Calculated properties

Compound	System	Functional	Remark	Initial-state O 1s binding-energy shift (relative to its element's mean in the defect-free film) [eV]	Initial-state O 1s binding-energy shift (relative to the same atom without the defect) [eV]
InGaZnO4 (amorphous)	O atom (bonded to 1 In and 2 Ga; 3.19 Å from the defect) at an O vacancy holding one H (charge +1; as H on metal; the missing O was bonded to 3 In and 1 Zn; nearest metals Zn at 1.9 Å, In at 2.0 Å, In at 2.4 Å, In at 2.4 Å and Ga at 3.5 Å)	DFT (r2SCAN)	not checked against measurements; a learned potential made the glass; without the cell's charged background, about 0.2 eV higher per unit of positive charge; with the core hole its sign may differ	0.20	0.02